Relaxed structures from a DFT study of the aqueous equilibrium [Fe(C2H8N2)(H2O)4]²⁺ + C2H8N2 ⇌ [Fe(C2H8N2)2(H2O)2]²⁺ + 2 H2O; ligand, in any protonation state: ethylenediamine

They can include metastable forms and fragments. Learned potentials proposed many of the starting structures.

A dissolved species (4 C, 1 Fe, 20 H, 4 N and 2 O atoms, charge +2, quintet), relaxed in B3LYP-D4 in a continuum of water:
31
pbc="F F F"
Fe 0.241 0.474 -0.249
N -0.82 -1.275 -1.135
C 0.194 -2.118 -1.801
C 1.448 -2.192 -0.939
N 1.95 -0.826 -0.674
H -1.551 -1.01 -1.798
H -1.289 -1.807 -0.397
H -0.178 -3.136 -2.004
H 0.438 -1.654 -2.769
H 2.207 -2.82 -1.431
H 1.207 -2.656 0.03
H 2.646 -0.839 0.074
H 2.432 -0.463 -1.502
N 0.027 -0.291 1.828
C -1.34 0.05 2.272
C -1.688 1.463 1.824
N -1.56 1.569 0.354
H 0.182 -1.298 1.899
H 0.714 0.146 2.449
H -1.455 -0.034 3.365
H -2.035 -0.667 1.808
H -2.702 1.727 2.168
H -0.985 2.18 2.277
H -1.546 2.551 0.069
H -2.381 1.157 -0.098
O 1.504 2.166 0.438
O 0.307 1.458 -2.228
H 2.314 2.365 -0.057
H 1.764 2.176 1.373
H -0.347 1.179 -2.888
H 0.306 2.428 -2.259

A dissolved species (4 C, 1 Fe, 18 H, 4 N and 1 O atoms, charge +2, quintet), relaxed in B3LYP-D4 in a continuum of water:
28
pbc="F F F"
Fe 0.228 0.199 0.028
N -1.069 1.513 1.238
C -2.287 1.775 0.442
C -1.898 2.016 -1.011
N -1.115 0.858 -1.506
H -0.592 2.395 1.445
H -1.315 1.108 2.143
H -2.934 0.886 0.511
H -2.858 2.637 0.825
H -2.796 2.19 -1.624
H -1.259 2.91 -1.084
H -0.641 1.091 -2.383
H -1.742 0.078 -1.726
N 1.444 -1.163 -1.213
C 1.893 -2.263 -0.333
C 0.746 -2.683 0.578
N 0.256 -1.504 1.331
H 0.874 -1.54 -1.976
H 2.247 -0.713 -1.657
H 2.732 -1.89 0.275
H 2.254 -3.133 -0.905
H -0.091 -3.066 -0.028
H 1.071 -3.49 1.253
H 0.881 -1.307 2.119
H -0.66 -1.694 1.743
O 1.887 1.491 0.317
H 1.949 2.081 1.086
H 2.795 1.216 0.111

A dissolved species (4 C, 1 Fe, 22 H, 4 N and 3 O atoms, charge +2, quintet), relaxed in B3LYP-D4 in a continuum of water:
34
pbc="F F F"
Fe -0.054 0.904 0.303
N -2.006 1.27 -0.639
C -3.031 0.417 -0.001
C -2.434 -0.951 0.303
N -1.229 -0.78 1.14
H -1.933 1.043 -1.634
H -2.278 2.254 -0.595
H -3.927 0.308 -0.632
H -3.339 0.902 0.938
H -2.127 -1.441 -0.634
H -3.19 -1.592 0.786
H -1.504 -0.561 2.102
H -0.707 -1.656 1.191
N 2.951 -1.436 -0.035
C 1.757 -2.177 -0.476
C 1.059 -1.507 -1.655
N 0.844 -0.053 -1.476
H 3.477 -1.993 0.641
H 3.588 -1.267 -0.819
H 1.995 -3.213 -0.776
H 1.075 -2.243 0.385
H 0.079 -1.985 -1.793
H 1.645 -1.686 -2.574
H 0.271 0.278 -2.257
H 1.738 0.431 -1.6
O 1.833 0.589 1.257
O 0.633 2.886 -0.481
O -0.692 2.121 2.064
H 2.366 -0.16 0.785
H 1.8 0.357 2.197
H 1.151 3.423 0.141
H 1.135 2.909 -1.311
H -0.199 2.939 2.236
H -0.748 1.671 2.922

A dissolved species (4 C, 1 Fe, 20 H, 4 N and 2 O atoms, charge +2, quintet), relaxed in B3LYP-D4 in a continuum of water:
31
pbc="F F F"
Fe -0.1 0.46 0.029
N -0.297 2.562 0.751
C -1.623 3.061 0.333
C -2.663 1.971 0.556
N -2.251 0.746 -0.164
H -0.211 2.607 1.769
H 0.444 3.158 0.379
H -1.57 3.309 -0.739
H -1.916 3.975 0.874
H -3.657 2.322 0.234
H -2.724 1.727 1.628
H -2.808 -0.055 0.144
H -2.445 0.849 -1.165
N 2.745 -1.454 -0.881
C 1.889 -2.644 -1.143
C 0.695 -2.744 -0.209
N -0.337 -1.715 -0.454
H 2.217 -0.52 -1.073
H 3.076 -1.441 0.092
H 2.513 -3.54 -1.023
H 1.566 -2.588 -2.193
H 0.277 -3.756 -0.341
H 1.03 -2.666 0.838
H -1.161 -1.961 0.1
H -0.648 -1.782 -1.428
O 0.514 -0.118 2.013
O 1.306 0.705 -1.308
H 0.369 -1.016 2.353
H 1.792 1.541 -1.264
H 0.398 0.477 2.771
H 3.579 -1.471 -1.479

A dissolved species (4 C, 1 Fe, 20 H, 4 N and 2 O atoms, charge +2, singlet), relaxed in B3LYP-D4 in a continuum of water:
31
pbc="F F F"
Fe 0.101 -0.468 0.221
N 0.827 -1.185 -1.546
C 0.053 -0.576 -2.653
C -1.403 -0.502 -2.223
N -1.459 0.174 -0.904
H 0.709 -2.202 -1.568
H 1.826 -1.019 -1.69
H 0.445 0.438 -2.825
H 0.156 -1.142 -3.592
H -1.812 -1.516 -2.103
H -2.01 0.021 -2.979
H -2.366 -0.003 -0.465
H -1.421 1.187 -1.043
N -0.649 0.332 1.948
C 0.139 1.541 2.285
C 0.47 2.27 0.993
N 1.076 1.295 0.056
H -0.642 -0.319 2.737
H -1.631 0.591 1.819
H -0.397 2.204 2.983
H 1.068 1.215 2.779
H 1.135 3.126 1.185
H -0.452 2.657 0.533
H 2.06 1.153 0.303
H 1.086 1.684 -0.89
O 1.672 -1.314 1.284
O -0.873 -2.282 0.514
H -0.396 -2.82 1.166
H 2 -0.82 2.052
H 2.465 -1.506 0.758
H -1.776 -2.21 0.864

A dissolved species (4 C, 1 Fe, 20 H, 4 N and 2 O atoms, charge +2, singlet), relaxed in B3LYP-D4 in a continuum of water:
31
pbc="F F F"
Fe -0.031 -0.428 0.241
N -0.725 0.226 -1.542
C 0.377 0.193 -2.532
C 1.192 -1.065 -2.289
N 1.558 -1.109 -0.853
H -1.142 1.16 -1.519
H -1.474 -0.403 -1.848
H 0.001 0.224 -3.568
H 1.002 1.086 -2.375
H 0.584 -1.955 -2.511
H 2.079 -1.09 -2.942
H 1.853 -2.056 -0.601
H 2.379 -0.519 -0.693
N 0.843 1.348 0.652
C -0.189 2.298 1.128
C -1.153 1.537 2.023
N -1.614 0.335 1.289
H 1.358 1.761 -0.13
H 1.536 1.202 1.392
H -0.721 2.691 0.248
H 0.253 3.153 1.664
H -1.992 2.18 2.332
H -0.633 1.2 2.933
H -2.031 -0.331 1.945
H -2.371 0.596 0.652
O -0.984 -2.247 -0.098
O 0.736 -1.178 2.025
H -0.486 -3.016 0.222
H -1.861 -2.334 0.31
H 1.543 -1.708 1.936
H 0.117 -1.748 2.51

A dissolved species (4 C, 1 Fe, 20 H, 4 N and 2 O atoms, charge +2, singlet), relaxed in B3LYP-D4 in a continuum of water:
31
pbc="F F F"
Fe -0.418 0.165 -0.219
N -0.298 -1.43 -1.489
C 0.33 -2.554 -0.756
C -0.223 -2.559 0.659
N -0.049 -1.201 1.229
H 0.225 -1.238 -2.347
H -1.235 -1.708 -1.797
H 1.417 -2.381 -0.736
H 0.152 -3.522 -1.25
H 0.271 -3.329 1.273
H -1.3 -2.783 0.639
H 0.9 -1.109 1.602
H -0.668 -1.083 2.035
N -0.444 1.723 1.099
C 0.958 2.053 1.445
C 1.79 1.955 0.177
N 1.54 0.629 -0.44
H -0.888 2.54 0.669
H -0.978 1.539 1.953
H 1.049 3.055 1.896
H 1.308 1.317 2.185
H 2.858 2.112 0.393
H 1.473 2.728 -0.539
H 2.144 -0.069 0.002
H 1.824 0.647 -1.423
O -2.45 -0.21 0.026
O -0.853 1.498 -1.756
H -2.918 0.416 0.6
H -2.957 -0.215 -0.802
H -0.828 1.115 -2.647
H -1.734 1.899 -1.683

A dissolved species with 12 outer waters (4 C, 1 Fe, 44 H, 4 N and 14 O atoms, charge +2, quintet), relaxed in B3LYP-D4 in a continuum of water:
67
pbc="F F F"
Fe -0.696 -0.827 0.542
N -1.422 -2.746 -0.359
C -0.267 -3.353 -1.049
C 0.979 -3.22 -0.181
N 1.218 -1.797 0.131
H -2.186 -2.584 -1.018
H -1.782 -3.383 0.354
H -0.437 -4.414 -1.297
H -0.113 -2.812 -1.996
H 1.843 -3.678 -0.689
H 0.828 -3.756 0.769
H 1.897 -1.702 0.887
H 1.638 -1.331 -0.677
N -0.793 -1.634 2.618
C -2.185 -1.476 3.081
C -2.734 -0.128 2.629
N -2.642 -0.015 1.159
H -0.508 -2.613 2.679
H -0.15 -1.112 3.218
H -2.273 -1.562 4.177
H -2.786 -2.285 2.637
H -3.769 -0.006 2.988
H -2.132 0.683 3.068
H -2.762 0.958 0.869
H -3.4 -0.539 0.716
O 0.337 1.001 1.306
O -0.915 0.063 -1.432
H 1.057 1.3 0.696
H 0.817 0.754 2.134
H -1.612 -0.411 -1.953
H -1.201 1.016 -1.433
O 2.429 1.61 -0.313
H 2.156 1.25 -1.202
H 2.71 2.525 -0.46
O 1.917 0.022 3.309
H 2.671 -0.059 2.678
H 2.236 0.608 4.011
O 1.51 0.548 -2.594
H 0.64 0.242 -2.24
H 2.044 -0.27 -2.751
O 2.994 -1.734 -2.869
H 2.388 -2.49 -2.897
H 3.524 -1.867 -2.043
O -3.058 -1.035 -2.676
H -3.512 -0.156 -2.636
H -2.973 -1.237 -3.619
O 3.825 -0.111 1.27
H 4.662 0.291 1.549
H 3.397 0.561 0.68
O 0.655 3.213 -2.926
H 0.51 3.474 -3.849
H 1.044 2.313 -2.973
O -1.658 2.648 -1.5
H -0.871 2.97 -1.999
H -1.554 2.934 -0.555
O 4.508 -2.066 -0.593
H 4.26 -1.407 0.099
H 4.294 -2.927 -0.203
O -4.04 1.488 -2.269
H -4.45 1.972 -3.002
H -3.217 1.987 -2.054
O -1.428 3.115 1.154
H -0.777 2.397 1.328
H -0.983 3.95 1.424
O -0.249 5.541 1.874
H 0.61 5.691 1.448
H -0.064 5.618 2.823

A dissolved species with 12 outer waters (4 C, 1 Fe, 44 H, 4 N and 14 O atoms, charge +2, singlet), relaxed in B3LYP-D4 in a continuum of water:
67
pbc="F F F"
Fe 0.32 0.09 0.996
N 0.553 -1.795 0.259
C 0.972 -2.69 1.36
C 0.255 -2.256 2.628
N 0.491 -0.806 2.81
H 1.24 -1.849 -0.495
H -0.318 -2.143 -0.142
H 2.06 -2.58 1.493
H 0.767 -3.748 1.133
H 0.595 -2.844 3.495
H -0.829 -2.413 2.518
H 1.417 -0.663 3.221
H -0.176 -0.43 3.49
N 0.208 1.953 1.837
C 1.583 2.394 2.164
C 2.509 1.932 1.05
N 2.307 0.477 0.859
H -0.216 2.617 1.187
H -0.376 1.983 2.675
H 1.648 3.485 2.299
H 1.877 1.92 3.113
H 3.557 2.177 1.284
H 2.246 2.438 0.109
H 2.841 -0.035 1.567
H 2.701 0.185 -0.038
O -1.746 -0.112 1.108
O 0.068 0.882 -0.898
H -2.176 0.718 0.762
H -2.138 -0.85 0.586
H 0.806 0.656 -1.522
H -0.741 0.531 -1.346
O -0.191 -0.82 -4.125
H -0.956 -0.543 -3.564
H -0.485 -0.741 -5.045
O -0.711 3.49 -0.97
H -0.949 3.754 -1.871
H -0.327 2.583 -1.054
O -1.312 -4.105 -1.309
H -0.869 -4.513 -0.549
H -0.576 -3.786 -1.897
O 2.598 2.926 -3.156
H 3.516 3.16 -2.949
H 2.07 3.408 -2.5
O -2.073 -0.085 -2.285
H -2.78 0.555 -2.456
H -2.471 -0.793 -1.717
O -2.859 -2.023 -0.553
H -3.783 -2.294 -0.452
H -2.35 -2.838 -0.812
O -2.869 2.224 0.369
H -2.186 2.756 -0.096
H -2.924 2.6 1.279
O -2.926 2.967 3.041
H -3.793 3.229 3.386
H -2.776 2.053 3.386
O -2.34 0.359 3.731
H -2.211 0.056 2.799
H -3.074 -0.171 4.077
O 1.933 0.289 -2.748
H 1.27 0.006 -3.419
H 2.23 1.199 -2.987
O 2.918 -2.056 -1.789
H 2.739 -1.161 -2.165
H 3.774 -2.327 -2.154
O 0.646 -3.231 -2.994
H 0.319 -2.427 -3.459
H 1.471 -2.926 -2.553
